DFT results

PBE run on tetragonal O6Pb2TiZr in No. 99 finished: ΔH_f = -2.37 eV/atom
AM05 run on BaCuNiAs2 in I-4m2 (remark: doubtful: it includes the strain energy of another functional's geometry) finished: ΔH_f = -0.56 eV/atom
SevenNet-0 (machine-learned potential) run on rhombohedral Cd3MgTe5Zn in No. 160 finished: ΔH_f = -0.56 eV/atom
optB86b-vdW run on monoclinic Cr2N5Ti3 in No. 12 (remark: doubtful: it includes the strain energy of another functional's geometry) finished: ΔH_f = -1.43 eV/atom
PET-OMat-S (machine-learned potential) run on monoclinic Ge4PtTa2W in No. 6 finished: ΔH_f = 0.05 eV/atom
PBEsol run on Pb5SSe2Te2 in R3m finished: ΔH_f = -0.47 eV/atom
r2SCAN+rVV10 run on orthorhombic Ga2N3Y in No. 36 (remark: doubtful: it includes the strain energy of another functional's geometry) finished: ΔH_f = -1.07 eV/atom
BLYP run on rhombohedral Na4SSb4Se7 in No. 160 (remark: doubtful: it includes the strain energy of another functional's geometry) finished: ΔH_f = -0.61 eV/atom